First-principles data

| crystal | space group | system | functional | result |
|---|---|---|---|---|
| CuSn2 | Fm-3m | in the IrSn2 lattice | hybrid DFT (HSE06) | calculated E_gap 0.00 eV |
| H4KRb2Tl | Cmmm | - | BEEF-vdW | formation energy -0.06 eV per atom |